First-principles data

Al3Zr5C [P63/mcm]; PBEsol; bulk modulus K: 113 GPa
ordered Sr0.25Ca0.75O [C2/m]; r2SCAN; bulk modulus K: 109 GPa